CaCl2 (Pbcn, no. 60) / the RPA on a second structure type (on r2SCAN's orbitals) / relative energy of the rutile form by the RPA 2 meV per atom / absolute RPA energy difference from the rutile form 2 meV per atom